Computed values

Formula  Case  Method  Remark  Result
vacuum-separated Hf0.5Zr0.5O2 (001) slab containing 4 cation layers and constructed from the monoclinic structure (space group P21/c)  cations ordered in alternating Hf and Zr planes, 2 H2O per surface, in-plane cell area 27 Å²  r2SCAN on r2SCAN+rVV10 geometries  not checked against measurements; sensitive to the arrangement of H  magnitude of the difference between its faces' vacuum levels 0.18 eV
vacuum-separated ZrO2 (100) slab containing 6 cation layers and constructed from the monoclinic structure (space group P21/c)  2 NH3(ads) per side per cell, cell area 28 Å²  r2SCAN on r2SCAN+rVV10 geometries  not checked against measurements; sensitive to the arrangement of H  magnitude of the difference between its faces' vacuum levels 0.00 eV
vacuum-separated HfO2 (-111) slab containing 5 cation layers and constructed from the monoclinic structure (space group P21/c)  3 H2O(ads) per side per cell, cell area 44 Å²  r2SCAN+rVV10  not checked against measurements; sensitive to the arrangement of H  magnitude of the difference between its faces' vacuum levels 0.00 eV; change in ionisation energy from the bare film (from the bulk band edge, mean of both faces) -1.20 eV